{"formula": "ordered Ga0.4Al0.6P0.6Sb0.4", "sg": "Cm, no. 8", "case": "Zn_Ga (site 1 of 2), 1-in-6 replacement", "xc": "SevenNet-0+D3(BJ) (machine-learned potential)", "substitutional energy [eV]": 0.15}
{"formula": "Al4 Cu1 Mo1", "sg": "P4/mmm, no. 123", "case": "(101) slab, thickness t = 6.7 Å", "xc": "r²SCAN", "average nearest-neighbor distance [Å]": 2.425}
{"formula": "Ge5 O16 Pb7", "sg": "Pm, no. 6", "xc": "r²SCAN", "formation energy from the elements [eV per atom]": -1.16}
{"formula": "HfTaC2", "sg": "R-3m", "case": "neutral Hf vacancy, 28-atom cell", "xc": "TPSS", "near-Fermi-level density of states (DOS, window half-width ≈ 0.4 eV) [states/eV per atom]": 0.208}
{"formula": "ordered GaP0.5As0.5", "case": "(010) slab, ~14 Å thick ({11-20} of the parent hexagonal lattice), outermost As replaced by N", "xc": "PBEsol", "average nearest-neighbor distance [Å]": 2.208, "out-of-plane distance between the outermost atoms [Å]": 11.74, "substituent–host nearest-neighbor distance in the film [Å]": 1.714}
{"formula": "KGeCl3", "sg": "P-1", "xc": "r²SCAN+D3(BJ)-ATM", "calculated width of the largest electronic gap close to EF [eV]": 3.970, "calculated energy gap between occupied and unoccupied states [eV]": 3.970}
{"formula": "Ca2PtAu", "sg": "P4/mmm", "case": "(110) surface, 9.9 Å film", "xc": "r²SCAN+SOC", "remark": "doubtful", "near-Fermi-level density of states (DOS, window half-width ≈ 0.2 eV) [states/eV per atom]": 0.458}
{"formula": "F3 Li3 O3 W1", "sg": "R3, no. 146", "xc": "LDA", "formation energy from the elements [eV per atom]": -2.94}
{"formula": "Rb4TlF5", "sg": "I4", "case": "neutral Tl vacancy, 40-atom cell", "xc": "PBEsol", "total spin magnetic moment of the cell [Bohr magnetons]": 1, "largest atomic spin magnetic moment [Bohr magnetons]": 0.259}
{"formula": "NiAl2O4", "sg": "Fd-3m", "xc": "PBEsol", "near-Fermi-level density of states (DOS, window half-width ≈ 0.4 eV) [states/eV per atom]": 0.431, "spin polarization ratio near the Fermi energy [%]": -99.96, "modulus of rigidity (Hill average) [GPa]": 53.21, "E_VRH [GPa]": 146.9, "second-order elastic constant C11 [GPa]": 234.0, "second-order elastic constant C12 [GPa]": 190.2}
{"formula": "Al1 Zr4", "sg": "I4/m, no. 87", "case": "(001) slab, thickness t = 8.5 Å", "xc": "PBEsol", "surface energy γ [J/m²]": 1.69}
{"formula": "Cd1 Co1 O1 S1", "sg": "P4/nmm, no. 129", "xc": "PBEsol", "near-Fermi-level density of states (DOS, window half-width ≈ 0.2 eV) [states/eV per atom]": 0.626, "spin polarization ratio near the Fermi energy [%]": -24.88, "modulus of rigidity (Hill average) [GPa]": 17.04, "E_VRH [GPa]": 48.17, "second-order elastic constant C11 [GPa]": 242.3, "second-order elastic constant C12 [GPa]": 121.2}
{"formula": "Cu2 Ge1 O4", "sg": "C2/c, no. 15", "case": "Ti_Ge, 1-in-4 replacement", "xc": "MS-PBEl", "total spin magnetic moment of the cell [Bohr magnetons]": 0.000, "largest atomic spin magnetic moment [Bohr magnetons]": 0.668}
{"formula": "B1 La1 N1 Pt1", "sg": "P4/nmm, no. 129", "xc": "PBEsol", "lowest zone-centre optic mode frequency (negative when imaginary) [1/cm]": 61.27}
{"formula": "Nb1 Pd1 Ti1 Zn1", "sg": "P4mm, no. 99", "case": "O_i^0, 32-atom host supercell, chemical potentials taken from the elemental phases", "xc": "MACE-MPA-0 (machine-learned potential)", "E_f [eV]": -3.70}
{"formula": "Mn3Ga2Al2", "case": "(100) film, about 8 Å thick (on the ordered crystal's own axes)", "xc": "LDA", "near-Fermi-level density of states (DOS, window half-width ≈ 0.2 eV) [states/eV per atom]": 0.674, "spin polarization ratio near the Fermi energy [%]": -20.96, "largest atomic spin magnetic moment [Bohr magnetons]": 3.357}